First-principles data

Lu3Ir2Hg (space group No. 123) by r²SCAN → quadrupole coupling size (Hg) 33.3 MHz, highest NQR line (Hg) 16.6 MHz
Sr5Ge5Si2 (space group No. 12) by r²SCAN → daylight through a 10 nm film 39 %
ScIrAl (space group Pnma), 193Ir Mössbauer spectrum by r²SCAN → quadrupole splitting (Ir) 3.46 mm/s, field gradient Vzz (Ir) 22.1 ×10²¹ V/m², field gradient's asymmetry (Ir) 0.28
BiCuOSe (space group P4/nmm) by GW (G0W0@r²SCAN) → calculated least direct gap 1.13 eV, calculated band gap with spin-orbit coupling 0.70 eV, calculated least direct gap with spin-orbit coupling 0.70 eV; vs measured: band gap = 0.8 eV (ZrCuSiAs type)